Simulation summary

formula	space group	functional	remark	result	expt.
CaCu2O4	I4_1/amd	HSE06 hybrid DFT	-	computed least direct gap 3.09 eV; computed band gap with spin-orbit coupling 2.65 eV	-
Na2AlF6	P2_1/c	HSE06 hybrid DFT	-	computed least direct gap 0.85 eV	-
C4H8N2O2S	P-1	HSE06 hybrid DFT	-	computed least direct gap 3.51 eV; computed band gap with spin-orbit coupling 3.46 eV	-
Mg2ZnTe3	Cc	GW (G₀W₀@r2SCAN)	-	computed least direct gap 3.53 eV; quasiparticle weight at valence top 0.78; quasiparticle weight at conduction bottom 0.81; computed band gap with spin-orbit coupling 3.28 eV; computed least direct gap with spin-orbit coupling 3.28 eV	-
LaCe2MoN5	I4/mcm	HSE06 hybrid DFT	-	computed least direct gap 0.95 eV	-
Cs3CePu2Te6	C2/m	HSE06 hybrid DFT	-	computed least direct gap 1.79 eV	-
RbSb(AsO4)2	R-3	HSE06 hybrid DFT	-	computed least direct gap 4.59 eV; computed band gap with spin-orbit coupling 4.41 eV; computed least direct gap with spin-orbit coupling 4.58 eV	-
ZnGeP2	P-4m2	GW (G₀W₀@r2SCAN)	-	computed least direct gap 1.19 eV; quasiparticle weight at valence top 0.76; quasiparticle weight at conduction bottom 0.78; computed band gap with spin-orbit coupling 0.99 eV; computed least direct gap with spin-orbit coupling 1.17 eV	ZnGeP2 (I-42d): band gap = 2.2 eV; ZnGeP2 (chalcopyrite, I-42d): smallest direct gap = 2.37 eV (300 K, A transition, pseudodirect material)
K2NpO4(O2)	C2/m	HSE06 hybrid DFT	-	computed least direct gap 2.57 eV; computed band gap with spin-orbit coupling 2.46 eV	-
CsAlTe3	P2_1/c	HSE06 hybrid DFT	-	computed least direct gap 2.23 eV; computed band gap with spin-orbit coupling 1.99 eV; computed least direct gap with spin-orbit coupling 2.15 eV	-
BaAlPbH	P3m1	HSE06 hybrid DFT	-	computed least direct gap 0.82 eV; computed band gap with spin-orbit coupling 0.43 eV; computed least direct gap with spin-orbit coupling 0.43 eV	-
Cs2HBr	R3m	HSE06 hybrid DFT	-	computed least direct gap 4.02 eV; computed band gap with spin-orbit coupling 3.96 eV	-
double perovskite Sr2YOsO6	-	HSE06 hybrid DFT	-	computed least direct gap 2.41 eV	-
BeSb2F12	P1	HSE06 hybrid DFT	-	computed least direct gap 7.05 eV; computed band gap with spin-orbit coupling 6.99 eV; computed least direct gap with spin-orbit coupling 7.05 eV	-
K2CdGeTe4	I-42m	HSE06 hybrid DFT	-	computed least direct gap 1.31 eV; computed band gap with spin-orbit coupling 0.98 eV; computed least direct gap with spin-orbit coupling 1.26 eV	-
Cs2AgYF6	Fm-3m	r2SCAN meta-GGA	-	computed least direct gap 4.12 eV	-
YAlS3	Pnma	HSE06 hybrid DFT	-	computed least direct gap 3.46 eV; computed band gap with spin-orbit coupling 3.17 eV	-
EuAsO3	P2_1/m	HSE06 hybrid DFT	-	computed least direct gap 0.30 eV	-
CaAl2O4	P63	HSE06 hybrid DFT	-	computed least direct gap 5.99 eV; computed band gap with spin-orbit coupling 5.99 eV	-
CaTiO3	R-3	HSE06 hybrid DFT	-	computed least direct gap 5.43 eV; computed band gap with spin-orbit coupling 5.43 eV	CaTiO3 (Pnma): band gap = 3.5 eV (powder); CaTiO3 (orthorhombic perovskite, Pnma): smallest direct gap = 3.5 eV (Gamma-Gamma, approximate)
Tl2SiS3	P-1	HSE06 hybrid DFT	-	computed least direct gap 2.77 eV; computed band gap with spin-orbit coupling 2.52 eV; computed least direct gap with spin-orbit coupling 2.61 eV	band gap = 2.6 eV
Sn3PS4Cl3	R3	r2SCAN+rVV10	-	computed least direct gap 2.88 eV; computed band gap with spin-orbit coupling 2.52 eV	-
Sm3DyN4	Pm-3m	HSE06 hybrid DFT	4f levels left out	computed least direct gap 0.69 eV	-
CH6F6N3P	R-3m	HSE06 hybrid DFT	-	computed least direct gap 7.14 eV; computed band gap with spin-orbit coupling 7.09 eV	-